Simulation summary

| crystal | symmetry | case | theory | remark | ⁶⁹Ga isotropic hyperfine coupling [MHz] | dipolar hyperfine coupling T(⁶⁹Ga) (A∥ = A_iso + 2T) [MHz] |
|---|---|---|---|---|---|---|
| gallium mononitride (GaN) | - | Re_Ga, charge +1, spin 1/2, about Cs symmetry, nucleus: Ga with 4 N at 1.92 to 2.00 Å, 3.1 Å from the atom with the most spin, mean of 4 alike | DFT-HSE06 | the isotropic part lacks core polarization | 81.8 | 5.32 |
| beta-gallium sesquioxide | C2/m | Zn_Ga–Zr_Ga pair, charge +1, spin 1/2, on the Ga site with 4 O at a mean 1.84 Å and the Ga site with 6 O at a mean 2.00 Å, about C1 symmetry, nucleus: Ga with 4 O at 1.83 to 1.87 Å, 3.19 Å from the atom with the most spin | PBEsol on HSE06 geometries | the isotropic part lacks core polarization | -30.4 | 0.85 |